First-principles data

With HSE06 on r2SCAN geometries, we obtain for a Ga atom (bonded to 4 O; 3.34 Å from the defect) at an O vacancy holding one H (charge -1; as H on metal; the missing O was bonded to 3 Ga; nearest metals Ga at 1.6 Å, Ga at 1.7 Å, Ga at 2.2 Å, Ga at 3.2 Å and Ga at 3.3 Å) in a-Ga-Zn-O (cation ratio Ga:Zn = 5:1) (remark: such values missed their lab check; a learned potential made the glass; metals trap two of the electrons) a ⁷¹Ga C_Q of 17.1 MHz.
Calculations on Zr diffusion by exchange with a vacancy in tungsten silicide (WSi2) (space group I4/mmm) (at a W lattice site with a paired W vacancy, rich limits bounded by the pure elements or by spontaneously forming vacancies, no competing compounds included) with optB86b-vdW on r2SCAN geometries (remark: the same calculation in r2SCAN missed its lab check; may not be converged with the cell's size; an upper bound; diffusion in real samples may be far faster) yield a W-rich activation energy for diffusion via equilibrium vacancies of 9.38 eV and a Si-rich activation energy for diffusion via equilibrium vacancies of 8.46 eV.
With ωB97M-V//ωB97X-D3(BJ), we obtain for the initial complex formed between SiH3N(CH3)2 and SiHCl in the gas phase en route to the insertion product CH3N(CH3)SiH2SiH2Cl (in the singlet electronic state) (remark: not checked against measurements) a relative enthalpy ΔH at 298 K (isolated reactants taken as zero) of -109.1 kJ mol⁻¹.
Calculations on a (0001) slab in vacuum with 7 cation layers cleaved from bulk wurtzite ZnO (space group P6_3mc) (2×2 cell, with 2 × (OH⁻ added on the positive face and H⁺ added on the negative face), doped with 1 Ga for Zn and 1 N for O per 36 Å² cell, dopants in the outermost cation layer at the polarization's negative face) with PBEsol on r2SCAN+rVV10 geometries (remark: not checked against measurements; sensitive to the arrangement of H) yield a dopant-induced shift in the vacuum-level step ΔE_vac (P+ surface minus P− surface) of 0.00 eV.
Calculations on interstitial C paired with V substituting for Cu in Cu (space group Fm-3m) (4.06 Å pair in a 108-site cell, 1 host atom common to both first shells, C–Cu coordination number 6) with PBEsol on rescaled r2SCAN geometries (remark: not checked against measurements) yield an E_bind (> 0 attractive, < 0 repulsive) of 0.010 eV.
With PBEsol, we obtain for C at the Σ17 (530)[001] symmetric tilt boundary in bcc W (one solute per 0.88 nm² of boundary area) (remark: the same calculation in r2SCAN missed its lab check) a min E_seg vs. interstitial solute in bulk W (E_seg < 0: segregation favored) of -2.73 eV.
With TASK, we obtain for an Al vacancy near the interface of pseudomorphic Al0.25Ga0.75N on GaN(0001) (1.0 Å into the Al0.25Ga0.75N from interface 2, the N face, (000-1), of GaN against Al0.25Ga0.75N, at a site bonded to 4 N) (remark: one site in one model; the defect moves or rebonds away from this site; a broken-symmetry spin state; the same calculation in HSE06 missed its lab check) a disproportionation energy U_eff for 2 D^q → D^(q+1) + D^(q−1), q = +2 of -0.99 eV and a disproportionation energy U_eff for 2 D^q → D^(q+1) + D^(q−1), q = +1 of 0.36 eV.
Calculations on Au on Si's site next to Sn on Si's site in diamond cubic Si (space group Fd-3m) (charge 0, spin 1/2, about Cs symmetry, nucleus: Sn with 3 Si at 2.54 to 2.55 Å and 1 Au at 2.67 Å, part of the defect, 3.83 Å from the atom with the most spin) with r2SCAN on HSE06 geometries (remark: the isotropic part lacks core polarization) yield an isotropic ¹¹⁹Sn hyperfine coupling constant A_iso of 59.6 MHz and an anisotropic part (A∥ − a)/2 of the ¹¹⁹Sn hyperfine interaction of 10.3 MHz.